First-principles data

| Compound | Space group | Case | Functional | Remark | Result |
|---|---|---|---|---|---|
| reaction Al(CH3)2Cl* → Al(CH3)Cl* + CH3* on Al-terminated RuAl(100) precovered with 1.9 dmbd per nm² | - | 1.61 nm² cell, dmbd: 2,3-dimethylbutadiene | harmonic transition-state theory on r²SCAN+rVV10//rev-vdW-DF2 | the same calculation in rev-vdW-DF2 missed its lab check on clean surfaces' barriers; may be too fast, as any rise to the separated fragments isn't counted | log10 of the forward rate constant in s⁻¹ at 200 °C 4.2; log10 of the forward rate constant in s⁻¹ at 300 °C 5.8; log10 of the forward rate constant in s⁻¹ at 400 °C 6.9; log10 of the reactive sticking coefficient at 300 °C, neglecting site blocking by the layer 0.0 |
| isolated Ta adatom at the B-type step (triangular microfacet) on Rh(111) | - | - | DFT (PBEsol) | the adatom is metastable, as it's lower once it enters or rearranges the surface | energy at the lower step edge relative to the terrace -1.010 eV |
| β-Si3N4(10-10) with 6.0 × 10¹⁴ Cl atoms/cm² adsorbed on the previously clean surface | - | reaction 1/2 Cl2(g) → Cl(surface), 1.32 nm^2 surface supercell | RPBE//r²SCAN+rVV10 | not checked against measurements; a rebuilt layer, which a real surface needn't reach | interval-averaged reaction energy (coverage from 4.5/nm² to the current coverage) -0.50 eV |
| reaction 5 Ti(N(CH3)2)4(g) + 3 SiH4(g) → Ti5Si3(s) + 20 CH3NCH2(g) + 16 H2(g) | - | - | ωB97M(2) with measured sublimation enthalpies and rev-vdW-DF2's formation energy of the solid | the same calculation in ωB97M-V missed its lab check | ΔH_rxn(298 K) 22.15 eV |
| free h-BN monolayer in vacuum | - | one impact of a neutral 25 eV Ar atom, θ = 0°, impact point 0.1 Å from the uppermost B atom, impact parameter 0.10 Å to a top-level B and 1.38 Å to a top-level N, Ts = 0 K, depth positive below the highest host atom, negative above | r²SCAN molecular dynamics | one trajectory, not a mean | PE gain (t = 72.9 fs) 9.54 eV; PE gain (t = 107.4 fs) 13.38 eV; PE gain (t = 149.3 fs) 10.60 eV; PE gain (t = 191.2 fs) 11.86 eV |
| luzonite AlGa3As4 | P-43m | H interstitial, ordered alloy | r²SCAN with HSE06 band edges | a lower state may be missing | zero-phonon energy for electron capture at a centre of charge 0 1.30 eV; relaxation energy for electron capture in charge state 0 0.43 eV; avg. phonon energy (e⁻ capture at q = 0) 26 meV; lower limit of the Huang-Rhys parameter for electron capture at q = 0 16.5; classical barrier for nonradiative electron capture in the 0 charge state 0.43 eV; free-to-bound emission linewidth at room temperature (electron capture in charge state 0) 0.37 eV |
| amorphous In-Ga mixed oxide with a molar In-to-Ga ratio of 1:2 | - | O atom (bonded to 3 In; 3.22 Å from the defect) at an O vacancy holding two H (charge +2; as one H on metal and a hydroxyl; the missing O was bonded to 2 Ga; nearest metals Ga at 1.8 Å, Ga at 2.0 Å, Ga at 2.7 Å, In at 3.3 Å and In at 3.5 Å) | DFT (r2SCAN) | such values missed their lab check; a learned potential made the glass | ¹⁷O NMR quadrupolar coupling parameter C_Q 4.31 MHz; asymmetry parameter of the nuclear quadrupole interaction 0.15 |
| amorphous In-Zn mixed oxide with a molar In-to-Zn ratio of 2:1 | - | O atom (neighbours Zn at 2.10 Å (which has 4 O), In at 2.11 Å (4 O), In at 2.11 Å (6 O), In at 2.32 Å (6 O); 2.59 Å from the defect) at interstitial H (charge -1; as H on metal; nearest metals Zn at 1.9 Å, In at 2.0 Å, Zn at 2.1 Å, Zn at 2.8 Å and In at 3.3 Å) | DFT (r2SCAN) | such values missed their lab check; a learned potential made the glass; usually not the lowest form at this charge | ¹⁷O NMR quadrupolar coupling parameter C_Q 2.45 MHz; asymmetry parameter of the nuclear quadrupole interaction 0.60 |
| monoclinic ZrO2 | P21/c | Pb on Zr's site, charge +1, spin 1/2, about C1 symmetry, nucleus: O with 3 Zr at 2.06 to 2.14 Å, 4.94 Å from the atom with the most spin | DD-PBE0 on HSE06 geometries | - | a_iso(¹⁷O) -2.99 MHz; anisotropic part b of the ¹⁷O hyperfine interaction (A∥ = a_iso + 2b) -3.95 MHz; ¹⁷O quadrupolar coupling constant CQ 0.65 MHz; ∫(ρ↑ − ρ↓) dV over the atom's Voronoi cell 0.023 electrons |
| bare (100) surface of Si0.5Ge0.5, p(2×2) reconstructed with tilted dimers | - | etch step (*Ge)(*GeCl)(*Si)SiCl → (*Ge)(*Si)SiCl2 + *Ge (Cl moving from its neighbour; once the site has reacted with 1 Cl2), supercell cross-section 1.22 nm² | RPBE//r²SCAN+rVV10 | r2SCAN+rVV10 missed its lab check on barriers; one random arrangement of the alloy | kinetic barrier 1.29 eV; reverse barrier 0.08 eV |
| monoclinic hafnium(IV) oxide | P21/c | Mg–vacancy complex (Mg_Hf–V_O), O site, CN = 4 (Hf), d_avg = 2.20 Å, M = 1 μB (q = -1), 0 μB (q = -2), metastable at q = -1 | DFT (r2SCAN) | the host also self-traps holes; such energies were too low in their lab check | vertical photoluminescence energy for hole capture at charge -2 2.62 eV; vertical valence-band-to-defect transition energy, initial charge -1 4.49 eV |
| Ta on Ru's site in amorphous Ru72B28 | - | mean over sites | DFT (r2SCAN) | a learned potential made the glass | Bader partial charge of tantalum 1.48 e; QTAIM atomic volume of Ta 11.8 Å3; Ta magnetic moment 0 μB; distance from Ta to its nearest neighbor 2.38 Å |